YPdSi3 (I4mm) was studied in DFT-r2SCAN, where its ρ × λ (worst axis) equals 28.1 ×10⁻¹⁶ Ω m².
orthorhombic SbSAt (Pnma, orthorhombic) was studied in r2SCAN+rVV10, where its mean atoms-in-molecules (AIM) basin volume for Sb equals 23.7 Å³, its mean atoms-in-molecules (AIM) basin volume for S equals 26.6 Å³ and its mean atoms-in-molecules (AIM) basin volume for At equals 43.6 Å³.
Within r2SCAN+rVV10, hexagonal Pb2I3Br (P63mc, hexagonal) is found to have a Vzz at the Br nucleus of -4.16 ×10²¹ V/m², an EFG asymmetry parameter η at the Br site of 0.00, an absolute value of eQV_zz/h at the bromine nucleus of 31.0 MHz and a highest Br NQR frequency of 15.5 MHz.
tetragonal CaPdPtGe2 (P4/nmm, tetragonal) was studied in DFT-r2SCAN, where its electronic DOS at the Fermi energy equals 0.43 per eV per atom.